DFT results

rev-vdW-DF2 gives substitutional Cl at the Si site 3.0 Å below the Co/Si-terminated CoSi(100) surface (remark: this method missed its lab check on pure metals; reference state: run without spin, though it may be magnetic) a segregation energy (from the like site 4.4 Å deep, negative if this site is favored) of -0.35 eV.
r2SCAN (VASP) predicts that Tl_Ga at the (110) APB in gallium antimonide (F-43m) (in the q = 0 charge state) (remark: not checked against measurements) has a segregation energy (on the site nearest the fault plane, negative if bound) of -0.072 eV.
RPBE on rescaled rev-vdW-DF2 geometries predicts that substitutional Br at the Ir site 0.6 Å below the Si-terminated IrSi(011) surface (lattice constants ordered b < a < c, bromine displaced from the site upon relaxation) (remark: the same calculation in rev-vdW-DF2 missed its lab check on pure metals; metastable, as the impurity lies lower away from the site; reference state: a whole plane shifted sideways, so it may depend on the slab's size; reference state: metastable, as a structure with a displaced host atom lies lower) has a segregation energy (from the like site 3.5 Å deep, negative if this site is favored) of -3.89 eV.
RPBE on r2SCAN geometries gives Sb on Ru's site at the top of the slip by 1/3[-12-10] on (10-10) in Ru (P63/mmc) (remark: not checked against measurements) a segregation energy (on the site nearest the fault plane, negative if bound) of -0.739 eV and a segregation energy (on the lowest site near the fault, negative if bound) of -0.756 eV.
RPBE on r2SCAN geometries predicts that Ge_Al at the (112) APB in nickel monoaluminide (Pm-3m) (R = 1/2[11-1]) (remark: not checked against measurements) has a segregation energy (on the site nearest the fault plane, negative if bound) of -0.250 eV.
RPBE on r2SCAN geometries predicts that the Mo vacancy at the stacking fault on (110) in MoSi2 (I4/mmm) (with a shift of 1/4[1-11]) (remark: not checked against measurements) has a segregation energy (on the site nearest the fault plane, negative if bound) of 0.257 eV and a segregation energy (on the lowest site near the fault, negative if bound) of -0.293 eV.
HSE06 on r2SCAN geometries (VASP) gives Cd_Ga at the (110) APB in gallium arsenide (F-43m) (after a lateral shift from the ideal structure, charge state -1) (remark: not checked against measurements; the reference site may not be converged) a segregation energy (on the site nearest the fault plane, negative if bound) of 0.295 eV and a segregation energy (on the lowest site near the fault, negative if bound) of -0.114 eV.
RPBE on r2SCAN geometries predicts that substitutional Sc on the Mo site at the maximum of the generalized stacking fault energy (GSFE) curve for 1/2[1-11] slip on the (110) plane in molybdenum (Im-3m) (remark: not checked against measurements) has a segregation energy (on the site nearest the fault plane, negative if bound) of -0.203 eV.
PBEsol on r2SCAN geometries gives Pd on Ti's site at the stacking fault on (001) in TiSi2 (Fddd) (with a shift of 1/4[110], axes b < a < c) (remark: not checked against measurements) a segregation energy (on the site nearest the fault plane, negative if bound) of -0.232 eV.
HSE06 on r2SCAN geometries (VASP) predicts that Ca on Al's site at the intrinsic stacking fault on (111) in AlSb (F-43m) (charge -1) (remark: not checked against measurements; uncertain by about 0.005 eV from the potential step across the fault) has a segregation energy (on the site nearest the fault plane, negative if bound, from the side of the polar fault on which the guest's energy is lower) of -0.118 eV.
RPBE on r2SCAN geometries predicts that W_Pt at the ISF on the (111) plane in platinum (Fm-3m) (remark: not checked against measurements) has a segregation energy (on the site nearest the fault plane, negative if bound) of -0.055 eV.
HSE06 on r2SCAN geometries (VASP) predicts that Sb on Ge's site at the coherent twin boundary on (111) in Ge (Fd-3m) (charge 0, with its carrier, as in a heavily doped crystal) (remark: not checked against measurements; the cell has little or no gap) has a segregation energy (on the site nearest the fault plane, negative if bound) of -0.053 eV.
r2SCAN meta-GGA gives Pt_Rh at the (111) CTB in rhodium (Fm-3m) (remark: not checked against measurements) a segregation energy (on the site nearest the fault plane, negative if bound) of 0.019 eV and a segregation energy (on the lowest site near the fault, negative if bound) of 0.017 eV.
BEEF-vdW on rescaled rev-vdW-DF2 geometries predicts that substitutional Sb at the Ni site 0.7 Å below the Si-terminated NiSi2(111) surface (Sb displaced from the lattice site after relaxation) (remark: the same calculation in rev-vdW-DF2 missed its lab check on pure metals; reference state: metastable, as a structure with a displaced host atom lies lower) has a segregation energy (from the like site 3.8 Å deep, negative if this site is favored) of -4.00 eV.
PBEsol on r2SCAN geometries predicts that substitutional V on the Si sublattice at an anti-phase boundary on (110) in silicon carbide (F-43m) (after a lateral shift from the ideal structure, charge state +1) (remark: not checked against measurements) has a segregation energy (on the site nearest the fault plane, negative if bound) of -0.097 eV and a segregation energy (on the lowest site near the fault, negative if bound) of -0.413 eV.
PBEsol on r2SCAN geometries gives Rh_Cu at the (111) CTB in copper (Fm-3m) (remark: not checked against measurements) a segregation energy (on the site nearest the fault plane, negative if bound) of 0.013 eV and a segregation energy (on the lowest site near the fault, negative if bound) of -0.008 eV.
HSE06 on r2SCAN geometries predicts that interstitial Na at the coherent twin boundary on (111) in CdTe (F-43m) (a rotation twin, charge +1) (remark: not checked against measurements) has a segregation energy (on the lowest site in the fault, negative if bound, from the side of the polar fault on which the guest's energy is lower) of -0.156 eV.
PBEsol on r2SCAN geometries predicts that Al on Nb's site at the top of the slip by 1/2[1-11] on (110) in Nb (Im-3m) (remark: not checked against measurements) has a segregation energy (on the site nearest the fault plane, negative if bound) of -0.011 eV.
RPBE on rescaled rev-vdW-DF2 geometries gives Sn in place of one Co atom 0.7 Å below the Si-terminated CoSi2(111) surface (Sn relaxes off the site) (remark: the same calculation in rev-vdW-DF2 missed its lab check on pure metals; the thin clean slab is slightly more stable with its upper planes slid; reference state: metastable, as a structure with a displaced host atom lies lower) a segregation energy (from the like site 3.8 Å deep, negative if this site is favored) of -2.52 eV.
HSE06 on r2SCAN geometries (VASP) predicts that S_P at the ISF on the (111) plane in aluminum phosphide (F-43m) (in the q = +1 charge state) (remark: not checked against measurements; uncertain by about 0.005 eV from the potential step across the fault) has a segregation energy (on the site nearest the fault plane, negative if bound, from the side of the polar fault on which the guest's energy is lower) of 0.045 eV and a segregation energy (on the lowest site near the fault, negative if bound, from the side of the polar fault on which the guest's energy is lower) of -0.001 eV.
r2SCAN meta-GGA gives As substituting for In at an IDB*-type inversion domain boundary on (10-10) in indium nitride (P63mc) (in the q = 0 charge state) (remark: not checked against measurements) a segregation energy (on the site nearest the fault plane, negative if bound) of 0.016 eV and a segregation energy (on the lowest site near the fault, negative if bound) of -0.212 eV.
r2SCAN meta-GGA predicts that Sb_N at the (11-20) prismatic stacking fault in aluminum nitride (P63mc) (fault vector 1/2[1-101], defect charge q = 0) (remark: not checked against measurements) has a segregation energy (on the site nearest the fault plane, negative if bound) of -1.489 eV.
PBEsol on r2SCAN geometries gives substitutional Rh on the Ir site at the maximum of the generalized stacking fault energy (GSFE) curve for 1/6[11-2] slip on the (111) plane in iridium (Fm-3m) (remark: not checked against measurements) a segregation energy (on the site nearest the fault plane, negative if bound) of -0.051 eV.
RPBE on r2SCAN geometries gives substitutional Nb on the W site at a stacking fault on the (110) plane in tungsten disilicide (I4/mmm) (R = 1/4[1-11]) (remark: not checked against measurements) a segregation energy (on the site nearest the fault plane, negative if bound) of -0.091 eV and a segregation energy (on the lowest site near the fault, negative if bound) of -0.129 eV.